| compound | method | interface energy [J/m²] |
|---|---|---|
| TiPt3 on SiGe(110) | DFT-r2SCAN | 0.15 |
| VCoSi/ZnTe(001) interface | DFT-r2SCAN | 1.96 |
| ErSi/ZnO(000-1) interface | DFT-r2SCAN | -4.81 |
| TiSi on Si(111), with segregated Mo | DFT-r2SCAN | 1.11 |
| NbGa3/ZnO(000-1) interface | DFT-r2SCAN | -0.38 |
| VSi2/Si(110) interface, with Sr segregated at the interface | DFT-r2SCAN | 1.37 |
| ScNi/AlSb(001) interface | DFT-r2SCAN | -0.07 |
| ScSi/BP(001) interface | DFT-r2SCAN | 0.68 |
| HfIr3/β-Ga2O3(100) interface | DFT-r2SCAN | 0.75 |
| YNi3/ZnO(0001) interface | DFT-r2SCAN | -3.23 |
| ScSi/Si(100) interface, with Ir segregated at the interface | DFT-r2SCAN | 0.72 |
| BaSi/Si(110) interface, with W segregated at the interface | DFT-r2SCAN | 0.92 |
| NbAu2/AlN(000-1) interface | DFT-r2SCAN | 1.91 |
| HfNi2Ga on AlN(0001) | DFT-r2SCAN | 1.69 |
| Al/3C-SiC(100) interface | DFT-r2SCAN | 1.96 |
| Pd2Ga/GaN(10-10) interface | DFT-r2SCAN | 1.40 |